Simulation summary

Within WC, GeBi₄Te₇ (space group P3̄m1, No. 164) (under uniaxial strain of -1.5% in the [0001] direction) is found to have a calculated Eg of 0.32 eV. As measured, unstrained GeBi4Te7 (P-3m1) has a band gap of 0.21 eV (electrical resistivity).
B₃AlP₂Sb₂ (space group Amm2, No. 38) was studied in PBE, where its calculated Eg equals 0.00 eV.